{"compound": "MgPt6Pd", "space_group": "Fm-3m", "system": "neutral H interstitial, 32-atom cell", "method": "r²SCAN", "largest host-atom relaxation distance [Å]": 0.065}